CaRuSn [P4/nmm], (100) surface, 9.0 Å film by PBEsol -> theoretical band gap 0.00 eV
arsenic dioxide, bromine-on-oxygen substitution (site 1 of 3) in a sheet, 1 in 16 by HSEsol -> theoretical widest gap near the Fermi level 2.312 eV, theoretical gap between filled and empty levels 1.635 eV, net spin moment of the cell 1 μB, largest spin moment on one atom 0.405 μB